Computed values

amorphous SiO$_{2}$ with 4.1 OH/nm², reaction [C8H17O3P]H* + MoCl5 → [C8H17O3P]MoCl4* + HCl at a full inhibitor layer of octylphosphonic acid (bound by OctPO3H2 + OH* → PC8H18O3* + H2O; 4.1 per nm²), less one molecule per cell,, surface cell area 1.45 nm² by r²SCAN+rVV10 (remark: not checked against measurements; a chelated product may be lower; one patch of a glass that a learned potential made; the reference layer relaxed to a lower form; the slab has a lower form) => energy of the separated products relative to the separated reactants 0.94 eV
Si(100)-(2×1), with one NH2 and one H on each dimer, and every NH2 on the same side of the row, reaction N-H* + Hf(MeCp)2Me(OMe) → N-Hf(MeCp)2(OMe)* + CH4 (Hf(MeCp)2Me(OMe) = methoxo(methyl)bis(methylcyclopentadienyl)hafnium), 1.18 nm² cell by HSE06-D3(BJ)//r²SCAN+rVV10 (remark: not checked against measurements) => ΔE$_{r}$ for forming the adsorbed products from the non-interacting reactants -1.77 eV, energy of the separated products relative to the separated reactants -1.67 eV, desorption energy of the gaseous by-product 0.10 eV
amorphous MoO3 with 4.1 OH per nm² (a model of molybdenum's native oxide), reaction O-H* + Ru(EtCp)2 → O-Ru(EtCp)* + EtCpH (Ru(EtCp)2 = bis(ethylcyclopentadienyl)ruthenium) at a full inhibitor layer of ethanol (bound by EtOH + OH* → C2H5O* + H2O; 3.4 per nm²), less one molecule per cell,, 1.46 nm² cell by HSE06-D3(BJ)//r²SCAN+rVV10 (remark: not checked against measurements; one patch of a glass that a learned potential made) => ΔE$_{r}$ for forming the adsorbed products from the non-interacting reactants -0.52 eV
amorphous HfO$_{2}$ with 6.7 OH/nm², reaction O-H* + HfCl4 → O-HfCl3* + HCl at a full inhibitor layer of benzotriazole (bound by benzotriazole + OH* → C6H4N3* + H2O; 4.2 per nm²), less one molecule per cell,, surface cell area 1.19 nm² by optB88-vdW//r²SCAN+rVV10 (remark: not checked against measurements; one patch of a glass that a learned potential made) => energy of the separated products relative to the separated reactants -0.60 eV
θ-TaN(0001) with every next-layer N site taken by NH, reaction Mo(CO)6 → Mo(CO)5* + CO, surface cell area 0.89 nm² by optB88-vdW//r²SCAN+rVV10 (remark: not checked against measurements; a product has no bond to the surface, and might desorb; a structure isn't fully relaxed; its electronic state is in doubt) => ΔE$_{r}$ for forming the adsorbed products from the non-interacting reactants 0.35 eV, energy of the separated products relative to the separated reactants 0.62 eV, desorption energy of the gaseous by-product 0.27 eV
hydroxylated monoclinic ZrO2(-111), with 4.5 bridging OH per nm², reaction [C2H5O]* + MoCl5 → Cl* + [C2H5O]MoCl4 at a full inhibitor layer of ethanol (bound by EtOH + OH* → C2H5O* + H2O; 4.5 per nm²), 1.33 nm² cell by rev-vdW-DF2//r²SCAN+rVV10 (remark: not checked against measurements; in the adsorbed product the ligand only bridges to the surface) => ΔE$_{r}$ for forming the adsorbed products from the non-interacting reactants -1.75 eV
GaN(0001) with 75% of the surface Ga atoms bearing OH and 25% bearing H$_{2}$O, reaction Mo(CO)6 → Mo(CO)5* + CO, surface cell area 1.05 nm² by optB88-vdW//r²SCAN+rVV10 (remark: not checked against measurements; the polar slab has an unscreened field; the slab has a lower form) => ΔE$_{r}$ for forming the adsorbed products from the non-interacting reactants 0.22 eV, energy of the separated products relative to the separated reactants 0.46 eV, desorption energy of the gaseous by-product 0.24 eV
hydroxylated wz-ZnO(0001) slab with a bridging OH surface density of 5.6 nm⁻², reaction O-[C3H9Si]* + HfCl4 → O-HfCl3* + [C3H9Si]Cl at a full inhibitor layer of (dimethylamino)trimethylsilane (bound by SiMe3(NMe2) + H* → SiC3H9* + C2H7N; 2.8 per nm²), surface cell area 1.44 nm² by optB88-vdW//r²SCAN+rVV10 (remark: not checked against measurements; the polar slab has an unscreened field) => energy of the separated products relative to the separated reactants -1.37 eV
clean Cu(111), reaction HfCp2Me2 → HfC11H13* + CH3* (HfCp2Me2 = bis(cyclopentadienyl)dimethylhafnium) at a full inhibitor layer of acetic acid (bound by AcOH → C2H3O2* + ½ H2; 6.7 per nm²), less one molecule per cell,, surface cell area 1.48 nm² by rev-vdW-DF2//r²SCAN+rVV10 (remark: not checked against measurements; the inhibitors move aside, over an unknown barrier) => ΔE$_{r}$ for forming the adsorbed products from the non-interacting reactants -0.43 eV
hydroxylated hexagonal La2O3(0001), with 10.0 OH per nm², reaction HfCl4 → HfCl3* + Cl* at a full inhibitor layer of butanethiol (bound by BuSH + OH* → C4H9S* + H2O; 5.8 per nm²), less one molecule per cell,, 1.20 nm² cell by optB88-vdW//r²SCAN+rVV10 (remark: not checked against measurements; other bonds change too; the inhibitors move aside, over an unknown barrier; the slab has a lower form; the surface has many forms, and lower ones may exist) => ΔE$_{r}$ for forming the adsorbed products from the non-interacting reactants -1.47 eV
clean TiN(100), reaction NiCp2 → C10H9Ni* + H* (by C-H scission, with the H going to the surface's N; NiCp2 = bis(cyclopentadienyl)nickel), surface cell area 1.16 nm² by optB88-vdW//r²SCAN+rVV10 (remark: not checked against measurements) => ΔE$_{r}$ for forming the adsorbed products from the non-interacting reactants -1.24 eV
non-crystalline RuO$_{2}$ skin on Ru(0001) carrying 3.8 OH groups per nm² (native oxide of ruthenium, modelled), reaction C4H9S* → C4H9* + S* at a full inhibitor layer of butanethiol (bound by BuSH + OH* → C4H9S* + H2O; 3.8 per nm²), surface cell area 1.57 nm² by RPBE//r²SCAN+rVV10 (remark: r2SCAN+rVV10 missed its lab check on layers' densities and losses; a structure isn't fully relaxed; its electronic state is in doubt; one patch of a glass that a learned potential made; the products may lie far above their lowest places) => reaction energy excluding product desorption 1.28 eV
native oxide of tungsten, modeled as amorphous WO$_{3}$ with 4.1 OH per nm², reaction MoCl5 → MoCl4* + Cl* at a full inhibitor layer of ethanol (bound by EtOH + OH* → C2H5O* + H2O; 3.4 per nm²), less one molecule per cell,, surface cell area 1.46 nm² by rev-vdW-DF2//r²SCAN+rVV10 (remark: not checked against measurements; one patch of a glass that a learned potential made) => ΔE$_{r}$ for forming the adsorbed products from the non-interacting reactants -0.87 eV
Cp2MoH2-exposed amorphous TiO$_{2}$ (4.1 OH·nm⁻²) carrying O-MoH(C$_{5}$H$_{5}$)$_{2}$* from reaction with O-H*, with H$_{2}$ released, reaction MoH(C5H5)2* + H2 → MoH2(C5H5)2* + H* (with that H on an atom that held the fragment, and then MoC10H12 leaves to the gas), surface cell area 1.46 nm² by HSE06-D3(BJ)//r²SCAN+rVV10 (remark: not checked against measurements; one patch of a glass that a learned potential made) => ΔE$_{r}$ for forming the adsorbed products from the non-interacting reactants -0.98 eV, energy of the separated products relative to the separated reactants 0.51 eV, desorption energy of the gaseous by-product 1.49 eV
amorphous Al$_{2}$O$_{3}$ with 7.2 OH/nm², reaction O-H* + GaCl3 → O-GaCl2* + HCl at a full inhibitor layer of aniline (bound by aniline + OH* → C6H6N* + H2O; 4.5 per nm²), surface cell area 1.11 nm² by ωB97M-V//r²SCAN+rVV10 (remark: not checked against measurements; one patch of a glass that a learned potential made; the slab has a lower form) => ΔE$_{r}$ for forming the adsorbed products from the non-interacting reactants -0.27 eV, energy of the separated products relative to the separated reactants -0.72 eV
clean Ru(0001), reaction Ru(tmm)(CO)3 → Ru(tmm)(CO)2* + CO* (Ru(tmm)(CO)3 = tricarbonyl(trimethylenemethane)ruthenium) at a full inhibitor layer of phenylphosphonic acid (bound by PhPO3H2 → PC6H6O3* + ½ H2; 1.9 per nm²), less one molecule per cell,, surface cell area 1.57 nm² by optB88-vdW//r²SCAN+rVV10 (remark: not checked against measurements) => ΔE$_{r}$ for forming the adsorbed products from the non-interacting reactants -3.28 eV
clean W(110), reaction Hf(MeCp)2Me(OMe) → Hf(MeCp)2(OMe)* + Me* (Hf(MeCp)2Me(OMe) = methoxo(methyl)bis(methylcyclopentadienyl)hafnium) at a full inhibitor layer of aniline (bound by aniline → C6H6N* + ½ H2; 2.7 per nm²), surface cell area 1.48 nm² by optB88-vdW//r²SCAN+rVV10 (remark: not checked against measurements; a product has no bond to the surface, and might desorb) => ΔE$_{r}$ for forming the adsorbed products from the non-interacting reactants 1.90 eV
clean Mo(110), reaction CoCp2 → Co(C5H5)* + C5H5* (CoCp2 = bis(cyclopentadienyl)cobalt), surface cell area 1.12 nm² by r²SCAN+rVV10 (remark: not checked against measurements) => ΔE$_{r}$ for forming the adsorbed products from the non-interacting reactants -5.03 eV
Si-OH/Ge-H-terminated Si$_{0.5}$Ge$_{0.5}$(100), every dimer having OH on its Si and H on its Ge, on alternate sides of the row, reaction O-H* + MoCl5 → O-MoCl4* + HCl, surface cell area 1.22 nm² by r²SCAN+rVV10 (remark: not checked against measurements; one random arrangement of the alloy) => ΔE$_{r}$ for forming the adsorbed products from the non-interacting reactants -1.23 eV, energy of the separated products relative to the separated reactants -0.87 eV, desorption energy of the gaseous by-product 0.36 eV
clean (111) face of CoSi$_{2}$ exposing a Si-Co-Si triple layer, reaction HfCl4 → HfCl3* + Cl* at a full inhibitor layer of aniline (bound by aniline → C6H6N* + H*; 3.6 per nm²), surface cell area 1.10 nm² by r²SCAN+rVV10 (remark: not checked against measurements) => ΔE$_{r}$ for forming the adsorbed products from the non-interacting reactants -0.20 eV
clean Pt(111), reaction MoCl5 → MoCl4* + Cl* at a full inhibitor layer of pyridine (bound by pyridine → C5H4N* + ½ H2; 4.2 per nm²), less one molecule per cell,, surface cell area 1.67 nm² by rev-vdW-DF2//r²SCAN+rVV10 (remark: not checked against measurements; its electronic state is in doubt; the inhibitors move aside, over an unknown barrier) => ΔE$_{r}$ for forming the adsorbed products from the non-interacting reactants -1.73 eV
(0001) surface of wurtzite CoO bearing 5.7 bridging OH groups per square nanometre, representing cobalt native oxide, reaction MoO2Cl2 → MoO2Cl* + Cl* at a full inhibitor layer of aniline (bound by aniline + OH* → C6H6N* + H2O; 3.6 per nm²), surface cell area 1.40 nm² by HSE06-D3(BJ)//r²SCAN+rVV10 (remark: not checked against measurements) => ΔE$_{r}$ for forming the adsorbed products from the non-interacting reactants -2.08 eV
NH$_{2}$/NH-terminated amorphous Si$_{3}$N$_{4}$ (4.3 NH$_{2}$/nm², 4.3 NH/nm²), reaction [C8H17O3P]H* + Hf(NMe2)4 → [C8H17O3P]Hf(NMe2)3* + HNMe2 (Hf(NMe2)4 = tetrakis(dimethylamido)hafnium) at a full inhibitor layer of octylphosphonic acid (bound by OctPO3H2 + NH2* → PC8H18O3* + NH3; 4.3 per nm²), less one molecule per cell,, surface cell area 1.16 nm² by HSE06-D3(BJ)//r²SCAN+rVV10 (remark: not checked against measurements; its edge-sharing tetrahedra may be unusually reactive; one patch of a glass that a learned potential made; the reference layer relaxed to a lower form; the slab has a lower form) => ΔE$_{r}$ for forming the adsorbed products from the non-interacting reactants -0.15 eV, energy of the separated products relative to the separated reactants 0.39 eV
clean Ta(110), reaction SiMe3(NMe2) → C5H14NSi* + H* (by C-H scission; SiMe3(NMe2) = (dimethylamino)trimethylsilane), surface cell area 1.23 nm² by RPBE//r²SCAN+rVV10 (remark: not checked against measurements) => ΔE, separated reactants → adsorbed products, annealed surface -0.71 eV